We ran PBEsol on rescaled r2SCAN geometries (VASP) on P_Au at the (111) intrinsic stacking fault in Au (gold) (space group Fm-3m) (remark: not checked against measurements; a lower structure may be missing) and found that its segregation energy at the site closest to the fault plane (negative = bound) is -0.057 eV.
We ran PBE0-D3(BJ)/SMD//B3LYP-D4 on Ti–O bond cleavage in the titanium silicate cluster model TiF3–OSi(OH)3 by aqueous H2O2 with the reagent's O–O bond left intact (1 M etchant, 3 more waters treated explicitly, bond from the metal to the incoming group forms first) (remark: this method missed its lab check; includes the metal's uptake of water; the metal may hold too few waters; forms with a further bridge, which can be much lower, were left out) and found that its relative Gibbs energy of transition state 5 (Ti–O scission, 25 °C, separated reactants = 0) is -5.6 kJ/mol and its G(product complex) − G(separated reactants) at 25 °C is -22.7 kJ/mol.
We ran ωB97M-V/SMD//B3LYP-D4 on TS2, oxidation of Si-Si by H2O2 in water, cluster Si(OH)3-SiH(SiH3)2 (silicon model) (3 further explicit waters, etchant at 1 mol/L, multistep oxidation; at this point: H transfer) and found that its Wiberg bond order (WBO) of the silicon–silicon bond to the leaving group is 0.81, its IAO charge on the central Si atom is 1.55 e and its q_IAO(leaving Si) is -0.09 e.
We ran r2SCAN+rVV10 on a thin-film GaN(0001) capacitor (wurtzite phase, NiO2-terminated LaNiO3(001) electrodes, short-circuited) (8 cation planes, cubic perovskite LaNiO3 electrodes pseudomorphically strained to the film, single domain) (remark: the same calculation in HSE06 missed its lab check; an electrode reconstructed; an interface reacted; sensitive to spin; in GaN, electron barriers came out too high and hole barriers too low) and found that its electron barrier Φe at the interface with negative bound polarization charge is 1.14 eV, its Φn (P pointing toward the interface) is 1.07 eV, its p-type Schottky barrier with polarisation pointing away from the interface is 1.19 eV and its hole barrier Φh at the interface with positive bound polarization charge is 1.26 eV.
We ran HSE06 on r2SCAN geometries on an O atom (bonded to 1 Ga and 3 Zn; 2.90 Å from the defect) at interstitial H (charge -1; as H on metal; nearest metals Zn at 1.7 Å, Zn at 1.8 Å, Zn at 2.8 Å, Zn at 3.3 Å and Zn at 3.4 Å) in amorphous Ga-Zn mixed oxide with a molar Ga-to-Zn ratio of 1:5 (remark: such values missed their lab check; a learned potential made the glass; usually not the lowest form at this charge) and found that its ¹⁷O quadrupole coupling constant (C_Q) is -2.78 MHz.
We ran RPBE ΔSCF on r2SCAN+rVV10 geometries on a Cl atom (bonded to Hf; accepting 2 H bonds from N; one of 4 alike) of intact adsorbed HfCl4 on TiN(111) slab capped by a complete layer of NH in place of the next N plane (adsorption density 1.08 nm⁻²) (remark: its lab check passed, but had no case like this; an idealized termination) and found that its Cl 2p3/2 binding energy (referenced to the Fermi level, calibrated to one measured line) is 198.03 eV.
When a Ga atom (in CH3Ga; bonded to C, and to 3 O of the surface) of the adsorbed product of the step O-H* + O-GaMe2* → (O)2GaMe* + CH4 (earlier: GaMe3 binds at O-H and loses Me as CH4) on (0001)-oriented α-Al2O3 with its surface hydroxylated to 15.3 bridging OH per nm² (adsorption density 0.73 nm⁻²) is calculated with HSE06 ΔSCF on r2SCAN+rVV10 geometries (remark: not checked against measurements; the product may have lower forms), the Ga 2p3/2 BE shift vs. Ga with 3 C neighbors in gaseous Me3Ga is -1.91 eV.
When an O atom (bonded to 3 Ga at 1.82 to 1.88 Å) in amorphous In-Ga-Zn-O (In:Ga:Zn = 1:4:1) (pristine, quenched model 4) is calculated with LAK on r2SCAN geometries (remark: such values missed their lab check; a learned potential made the glass), the ¹⁷O quadrupole coupling constant (C_Q) is 4.78 MHz.
We ran HSE06 (partly with r2SCAN force constants) + T-matrix and Boltzmann transport on Sc_C in 4H-silicon carbide (space group P63mc) (4H, h-site C, charge +3, 2 unpaired electrons, Sc off-site, interstitial-plus-vacancy-like, no free-carrier scattering, 1×10²⁰ cm⁻³, direction-averaged) (remark: the same calculation in r2SCAN missed its lab check on dopants that give free carriers; the defect's scattering is probably a little low; leaves out scattering by the defect's spin or reorientation; from a small supercell, whose images affect the defect strongly) and found that its decrease in the lattice contribution to the thermal conductivity at 300 K is 69 % and its additional thermal resistivity at 300 K is 4.6 m K/kW.
When an O atom (bonded to 3 Ga and 1 Zn; 2.76 Å from the defect) at an O vacancy holding one H (charge +1; as H on metal; the missing O was bonded to 2 Ga and 2 Zn; nearest metals Ga at 1.7 Å, Ga at 2.2 Å, Zn at 2.5 Å, Zn at 2.5 Å and Zn at 2.9 Å) in amorphous Ga-Zn mixed oxide with a molar Ga-to-Zn ratio of 2:1 is calculated with DFT-r2SCAN (remark: such values missed their lab check; a learned potential made the glass), the ¹⁷O quadrupole coupling constant (C_Q) is -2.82 MHz and the ηQ is 0.44.
We ran HSE06 ΔSCF on r2SCAN+rVV10 geometries on a Sn atom (in C5H14NOSn; bonded to O, C and N, and to 2 O of the surface) of the adsorbed product of the step O-Sn(iPr)(NMe2)2* + H2O → O-Sn(iPr)(NMe2)(OH)* + HNMe2 (earlier: Sn(iPr)(NMe2)3 binds at O-H and loses NMe2 as HNMe2) on amorphous InGaZnO4 with 6.9 OH per nm² (coverage 0.86 per nm²) (remark: its lab check passed, but had no case like this; one small patch, and a learned potential made the glass; the surface is metastable, as it has a lower form; its calibration, in a metal, may not carry over; the product may have lower forms) and found that its BE(Sn 3d5/2) relative to E_vac of the surface prior to adsorption (single-line experimental calibration) is 491.27 eV.
When an O atom (bonded to 3 Ga; 3.32 Å from the defect) at an O vacancy holding two H (charge 0; as two H on metals; the missing O was bonded to 3 Ga; nearest metals Ga at 1.8 Å, Ga at 1.9 Å, Ga at 2.0 Å, Ga at 2.8 Å and Ga at 3.2 Å) in Ga2O3 (amorphous) is calculated with DFT-r2SCAN (remark: not checked against measurements; a learned potential made the glass; with the core hole its sign may differ), the O 1s binding energy shift in the initial-state approximation, relative to the O mean in the pristine film is -0.31 eV and the O 1s BE shift (initial state only, same atom, defective minus pristine) is 0.01 eV.
We ran r2SCAN ΔSCF on r2SCAN+rVV10 geometries on an F atom (bonded to Hf of the surface; accepting an H bond from N; one of 2 alike) of reacted ClF3 (split into ClF (with no bond to the surface) and 2 × F (on Hf)) on amino-functionalized (001) facet of monoclinic-phase HfO2, carrying 3.8 NH2 bridges and 3.8 OH bridges per nm² (adsorption density 0.95 nm⁻²) (remark: its lab check passed, but had no case like this; the surface is metastable, as it has a lower form; other products may be lower) and found that its BE(F 1s) relative to E_vac of the surface prior to adsorption (single-line experimental calibration) is 688.04 eV.
We ran transition-state theory on r2SCAN+rVV10 on a single Ir adatom on Ag(111) with both in-plane lattice constants reduced by 3% (remark: not checked against measurements; functionals disagree on its spin; only a scale, as the barrier is under 3 kT) and found that its hop frequency per pathway in the easiest direction at 25 °C is 2.5e+11 s⁻¹, its hop frequency per pathway in the easiest direction at 100 °C is 3.6e+11 s⁻¹, its hop frequency per pathway in the easiest direction at 250 °C is 5.5e+11 s⁻¹ and its hop frequency per pathway in the easiest direction at 400 °C is 6.8e+11 s⁻¹.
We ran RPBE//rev-vdW-DF2 on CH3C(C)CH3* → CH3C(C)CH2* + H* on D0₂₃-ZrAl3(110), Al-terminated and found that its forward barrier Ea,fwd, referenced to the adsorbed reactant is 1.41 eV.
When a Zn atom (bonded to 4 O at 1.90 to 2.07 Å) in amorphous In-Ga-Zn-O (In:Ga:Zn = 5:1:6) (pristine, quenched model 7) is calculated with r2SCAN with semicore states (remark: such values missed their lab check; a learned potential made the glass), the ⁶⁷Zn quadrupolar coupling constant C_Q is 34.1 MHz.
When the dissociation of adsorbed CH3CH2CH3 into adsorbed CH3CH2CH2 and adsorbed H on the Si-terminated (021) surface of ZrSi2 (c < a < b setting) is calculated with RPBE//rev-vdW-DF2 (remark: not checked against measurements), the energy change of the surface reaction, each species adsorbed on its own is -0.47 eV.
When Tc_Si in quartz (silica) (space group P3221) (net spin moment: 1 μB for charge +2, 2 μB for charge +1) is calculated with DD-r2SCAN, the (2+/1+) thermodynamic transition level above the valence band edge is 1.69 eV and the (2+/1+) thermodynamic transition level below the conduction band edge is 8.89 eV.
We ran r2SCAN on r2SCAN+rVV10 geometries on the reaction P=O + H2 → P(H)-OH of one molecule with one P=O bond in phosphosilicate glass with one P to eight Si (modelled as Si32P4O74) (at one 1.46 Å bond picked for a low transition state, with the attacked P bonded to 4 O, and the double bond's O to 1 P) (remark: the same calculation in r2SCAN+rVV10 missed its lab check on reaction energies; the glass is a bond-switching model) and found that its net reaction energy E_rxn (reference: molecule in vacuum and empty glass matrix, negative values favorable) is 1.05 eV.
When an excess sulfur atom in a-Ru50Ta50 (in one cell, at the highest saddle of the easiest endless path, with nearby atoms Ru 2.25, Ta 2.30, Ta 2.35, Ta 2.37, Ru 2.38, Ta 2.71 Å away) is calculated with DFT-r2SCAN (remark: a learned potential made the glass), the S Bader charge is -1.14 e, the approximate partial atomic volume of sulfur is 15.1 Å^3 and the maximum host-atom displacement (Ta atom) is 0.87 Å.
We ran PBEsol on HSE06 geometries on the Ge_Al–Li_Al center in wurtzite aluminum nitride (space group P63mc) (charge 0, spin 1/2, about Cs symmetry, nucleus: N with 4 Al at 1.89 to 1.91 Å, 2.88 Å from the atom with the most spin, mean of 2 alike) and found that its isotropic ¹⁴N hfcc is 2.31 MHz, its dipolar hyperfine coupling T of ¹⁴N (A∥ = A_iso + 2T) is 2.66 MHz, its ¹⁴N NQCC is 0.23 MHz and its spin density integrated over the atom's Voronoi cell is 0.050 electrons.
When gaseous Ag3(C8H10F3N2)3 (C8H10F3N2 has SMILES CC(C)(C)c1cc(C(F)(F)F)[n-]n1) (from the crystal with space group P21/c, 4 formula units per primitive cell, an ordered model of a disordered crystal) is calculated with rev-vdW-DF2, the total dipole moment μ_tot is 0.15 D and the d_avg(Ag–N) is 2.064 Å.
We ran HSE06-D3(BJ) on r2SCAN+rVV10 geometries on monolayer PtS2 on a polar monolayer of CuGaP2Se6 (√3×√3 on 1×1 cells, rotated by 30°, the polar layer strained to fit, the polar layer's dipole away from PtS2, which lies on its side without the Cu) (remark: not checked against measurements; the polarity is only the starting one, as the polar layer doesn't keep both) and found that its step in the planar-averaged electrostatic potential, upper vacuum minus lower is -0.268 V.
When the Al_Si–V_N center in β-silicon nitride (space group P63/m) (3-fold Si-coordinated N site, mean distance 1.73 Å, total magnetic moment 1 μB for q = +1 and 0 μB for q = 0) is calculated with HISS (remark: one charge is never the lowest (negative U); such values missed their lab check), the emission FWHM at 0 K for electron capture in charge state +1 is 0.68 eV.
We ran PBE0-D3(BJ)/SMD//B3LYP-D4 on H2PO4⁻-mediated Sn–O bond scission in the SnO2 model cluster Sn(OH)3-OSn(OH)3 in water (1 M etchant, 3 more waters treated explicitly, bond from the metal to the incoming group forms first) (remark: this method missed its lab check; rough, as its top isn't a saddle; the metal has fewer neighbors than in many solids, so may react far more easily than its film; the metal may hold too few waters; ωB97M-V's barriers on metals are below measured ones; forms with a further bridge, which can be much lower, were left out) and found that its log₁₀(k_TST/s⁻¹) per bond (25 °C, [etchant] = 1 M) is 6.5.
When the band of the skeletal bend at C bonded to three C and Ru (mixed with the rock of CH3 bonded to C; the higher in wavenumber of 2 such; one mode per cell) at the reacting site after the step Ru(dmbd)(CO)3 → Ru(dmbd)(CO)2* + CO* (dmbd = 2,3-dimethylbutadiene) on clean Al(111) surface (slab model with a cell area of 1.1 nm²) is calculated with r2SCAN+rVV10 (remark: not checked against measurements; the product may have lower forms), the surface-normal component of the infrared intensity per cell is 0.0 km/mol.
When (CH3)3CNH2* dissociation to CH3C(CH2)(CH3)NH2* and H* on Ir(111) with 1.9 preadsorbed methylcyclopentadienyl groups per nm² (periodic surface cell of 1.61 square nanometres) is calculated with r2SCAN+rVV10//rev-vdW-DF2 (remark: the same calculation in rev-vdW-DF2 missed its lab check on clean surfaces' barriers; the clean surface's cell may differ in width), the change in transition-state energy from the clean surface, with both energies relative to the gas is 0.56 eV.
We ran r2SCAN+rVV10//rev-vdW-DF2 on CH3CHCHC(CH3)O adsorbed on the Al/Ru-terminated RuAl(110) surface (remark: the same calculation in rev-vdW-DF2 missed its lab check on binding energies; the slab's lower magnetic state isn't used) and found that its Gibbs free energy change on adsorption (harmonic) at 200 °C and 10 Pa is -1.20 eV, its Gibbs free energy change on adsorption (harmonic) at 300 °C and 10 Pa is -0.89 eV and its Gibbs free energy change on adsorption (harmonic) at 400 °C and 10 Pa is -0.59 eV.
When the gas-phase ligand exchange PtCl2(CO)2 + Al(C2H5)3 → Pt(C2H5)Cl(CO)2 + Al(C2H5)2Cl is calculated with PBE0-D3(BJ)//ωB97X-D3(BJ) (remark: not checked against measurements), the enthalpy of reaction at 298 K is -120.6 kJ/mol.
We ran RPBE on r2SCAN geometries on Mo_Nb in Nb4N3 (space group I4/mmm) (lowest-energy inequivalent site, rich limits bounded by the elemental phases or spontaneous vacancy formation, competing compounds not considered) (remark: not checked against measurements) and found that its heat of solution of bulk molybdenum at the Nb-rich limit is 0.97 eV and its heat of solution of bulk molybdenum at the N-rich limit is -0.40 eV.
When the reaction PH2* + H* → PH* + H2(g) (elimination from an adsorbed fragment; the group's H leaves with the other site's H) at the two atoms of one dimer (Ge-PH2 and Ge-H) on H/Ge(001)-(2×1), H-covered everywhere but the reaction site (2.56 nm² simulation cell) is calculated with r2SCAN+rVV10 (remark: not checked against measurements), the forward reaction barrier, Ea,fwd is 2.05 eV and the overall kinetic barrier for reaction and desorption (largest cumulative climb between any state and a later one) is 2.05 eV.
We ran r2SCAN-D4/SMD//B3LYP-D4 with no outer waters on the aqueous equilibrium [Pd(C3H2O4)(H2O)2] + C3H2O4²⁻ ⇌ [Pd(C3H2O4)2]²⁻ + 2 H2O (ligand, in any protonation state: malonate) (remark: the same calculation in ωB97M-V/SMD missed its lab check; the method's mean absolute error on like measurements is 10.1 log units) and found that its log10 of the complex formation constant at 25 °C is 17.5.